## a-InGaZnO4 (cooling rate 270 K/ps), O atom (bonded to 1 In, 2 Ga and 1 Zn; to 1 In, 1 Ga and 1 Zn without the defect; 2.36 Å from the defect) at an O vacancy holding two H (charge +2; as one H on metal and a hydroxyl; the missing O was bonded to 2 In, 1 Ga and 1 Zn; nearest metals Ga at 1.7 Å, Zn at 2.2 Å, In at 2.3 Å, In at 2.3 Å and In at 3.7 Å)
r²SCAN results
remark: not checked against measurements; a learned potential made the glass; without the cell's charged background, about 0.2 eV higher per unit of positive charge; with the core hole its sign may differ
initial-state O 1s binding-energy shift (relative to its element's mean in the defect-free film): 0.95 eV
initial-state O 1s binding-energy shift (relative to the same atom without the defect): 1.04 eV